First-principles data

Q: What does PBE give for monoclinic NiCo3Ir2 (space group C2/m) (+1.2% uniaxial strain along [001])?
A: The net spin moment is 0.98 μB/atom.

Task: estimate the PET-MAD-S 1.6 (machine-learned potential) result for a 2D sheet of zirconium silicon telluride (ZrSiTe) (remark: without LO-TO splitting).
Answer: highest phonon wavenumber at q = 0 (without LO–TO splitting) 316 1/cm